Simulation summary

Within DFT (PBE), In₂ScGaN₄ in Cm, No. 8 is found to have a me* of 0.13 m_0. Within PBE+U, CrCdCsF₆ in Imma, No. 74 is found to have a magnetization M of 0.00 Bohr magnetons per atom. Al₈Mn₄Lu in I4/mmm, No. 139 (at 4 GPa) was studied in DFT (PBEsol), where its electronic density of states near the Fermi level (within about 0.4 eV) equals 0.624 states/eV per atom. AlScLa₂O₆ in P4/mmm, No. 123 was studied in DFT (PBEsol), where its formation enthalpy equals -3.45 eV/atom.